PBEsol predicts that the (100) surface of Zr4NiCu [I422] (13.1 Å film) has a surface energy σ of 1.99 J m-2. PET-MAD-S 1.6 (machine-learned potential) gives a (101) slab of Mg4AlSn [P4/mmm] (3.9 Å film) a surface energy σ of 0.58 J m-2. HSE06 gives a (110) slab of HfPd4Zn5 [P4/mmm] (8.7 Å film) (remark: doubtful: it includes the strain energy of another functional's geometry) a surface energy σ of 1.35 J m-2. HSE12s gives the (11-20) surface of ScHfN2 [R-3m] (6.3 Å film) (remark: doubtful: it includes the strain energy of another functional's geometry) a surface energy σ of 3.22 J m-2. HSE06 predicts that a (10-11) slab of Ti2SnO6 [P-31m] (12.4 Å film) has a surface energy σ of 0.81 J m-2. PBEsol predicts that the (100) surface of BeGeN2 [Pna21] (10.3 Å film) has a surface energy σ of 2.14 J m-2. PBEsol predicts that the (010) surface of Ga3NPAs [Imm2] (3.7 Å film) has a surface energy σ of 0.57 J m-2. r2SCAN gives a (100) slab of SbTeSe [C2/m] (18.8 Å film) a surface energy σ of 0.26 J m-2. BEEF-vdW predicts that a (111) slab of Fr2WBr6 [Fm-3m] (6.2 Å film) has a surface energy σ of 0.12 J m-2. MACE-MPA-0 (machine-learned potential) gives a (110) slab of Ni2AgCuIn8 [P422] (4.6 Å film) a surface energy σ of 0.52 J m-2. r2SCAN predicts that a (010) slab of MgSc5Se6 [C2/m] (5.7 Å film) has a surface energy σ of 0.96 J m-2. HSE06 predicts that a (101) slab of tetragonal triuranium silicide (7.3 Å film) (remark: doubtful: it includes the strain energy of another functional's geometry) has a surface energy σ of 1.86 J m-2. r2SCAN gives a (110) slab of Mg3IrAu2 [P4/mmm] (4.4 Å film) a surface energy σ of 1.17 J m-2. PET-OMAD-S (machine-learned potential) gives a (10-10) slab of RhIn2 [P-62m] (19.2 Å film) a surface energy σ of 1.06 J m-2. PBEsol predicts that a (010) slab of MgNiSi [Pnma] (4.0 Å film) has a surface energy σ of 1.43 J m-2. r2SCAN gives a (0001) slab of Sr2PtSn6 [P-3m1] (18.0 Å film) (remark: doubtful: the cells may differ in a second way, such as a distortion that only some of them made, so their differences needn't come from the stated change) a surface energy σ of 0.63 J m-2. r2SCAN predicts that a (001) slab of B20 iron monosilicide (6.6 Å film) has a surface energy σ of 2.02 J m-2. LDA+SOC predicts that a (0001) slab of hcp tin (5.3 Å film) (remark: doubtful: it includes the strain energy of another functional's geometry) has a surface energy σ of 0.40 J m-2. In the lab, Sn (phase not stated) shows a mean surface energy of 0.68 J/m² (at melting point). MACE-MPA-0 (machine-learned potential) predicts that a (11-20) slab of KTlI2 [R-3m] (7.4 Å film) has a surface energy σ of 0.17 J m-2. PBEsol predicts that the (001) surface of MgPd2As [Cmcm] (14.4 Å film) has a surface energy σ of 1.48 J m-2. HSE06 gives a (110) slab of Hf2MoPd [P4/mmm] (9.3 Å film) (remark: doubtful: it includes the strain energy of another functional's geometry) a surface energy σ of 2.20 J m-2. MACE-MPA-0 (machine-learned potential) predicts that a (10-11) slab of MoPd2 [R-3m] (11.9 Å film) has a surface energy σ of 1.60 J m-2. PBEsol gives the (101) surface of Cr2Rh3Zn [P4/mmm] (11.3 Å film) (remark: doubtful) a surface energy σ of 2.23 J m-2. HSE06 predicts that the (010) surface of Ni3Cu7 [C2/m] (5.3 Å film) (remark: doubtful: it includes the strain energy of another functional's geometry) has a surface energy σ of 1.70 J m-2. BEEF-vdW predicts that a (100) slab of Ru2Rh3Pt4 [C2/m] (21.8 Å film) (remark: doubtful: it includes the strain energy of another functional's geometry) has a surface energy σ of 2.60 J m-2. PBEsol predicts that the (11-20) surface of Ba2Rh2Zn [R-3m] (4.4 Å film) has a surface energy σ of 0.68 J m-2. HSE06 gives a (11-20) slab of LiBaP [P63/mmc] (11.2 Å film) a surface energy σ of 0.78 J m-2. r2SCAN gives a (010) slab of AgBi2O3F [P21/m] (3.5 Å film) a surface energy σ of 0.32 J m-2. PBEsol gives the (10-10) surface of LaRu2NiGa4 [R-3m] (3.6 Å film) a surface energy σ of 1.54 J m-2. r2SCAN+rVV10 predicts that a (11-20) slab of CaBSi [P-6m2] (8.8 Å film) (remark: doubtful: it includes the strain energy of another functional's geometry) has a surface energy σ of 1.64 J m-2. PBEsol gives a (101) slab of Zn2GeTe4 [I-42m] (10.6 Å film) a surface energy σ of 0.30 J m-2. HSE12s predicts that a (110) slab of full-Heusler Sr2AuBi (5.6 Å film) (remark: doubtful: it includes the strain energy of another functional's geometry) has a surface energy σ of 0.50 J m-2.